Computed values

1. clean surface of InGaZnO$_{4}$ in the amorphous phase, surface O atom (bonded to 3 Zn, and to Ga of the adsorbate; 1.7 Å below the adsorbate-free surface's top heavy atom) beside reacted GaEt3 (split into C4H10Ga (on O) and C2H5 (on Ga)), coverage 0.86 per nm²: r2SCAN+rVV10 (remark: one small patch, and a learned potential made the glass; other products may be lower) shortest O–Zn bond length 1.92 Å, maximum O–Zn bond length 2.04 Å, O–Ga bond length to the adsorbate 2.01 Å
2. (101) surface of α-cristobalite SiO$_{2}$ with a single-silanol density of 4.9 nm⁻², etch step (*O)3Si(NH2) + HCl(g) → (*O)3SiCl + NH3(g) (HCl replacing NH2), 1.63 nm² cell: rev-vdW-DF2//r2SCAN+rVV10 (remark: r2SCAN+rVV10 missed its lab check on barriers; a higher saddle may lie on the way; the saddle covers only a later part of the step) E$_{act}$ (measured from the beginning of the reaction pathway) 0.77 eV, ΔE$_{TS}$ vs. isolated reactants -0.02 eV